Compound & Case & Functional & Remark & ¹⁷O quadrupolar coupling constant C_Q [MHz] \\
\hline
reduced-density amorphous InGaZnO4 (ρ = 5.24 g cm⁻³) & O atom (bonded to 1 In and 3 Zn; to 2 In and 2 Zn without the defect; 2.95 Å from the defect) at interstitial H (charge -1; as H on metal; nearest metals Zn at 1.7 Å, Zn at 1.8 Å, Ga at 3.3 Å, In at 3.5 Å and In at 3.6 Å) & LAK on r2SCAN geometries & such values missed their lab check; a learned potential made the glass; usually not the lowest form at this charge; includes a lasting rearrangement of the glass & 2.92 \\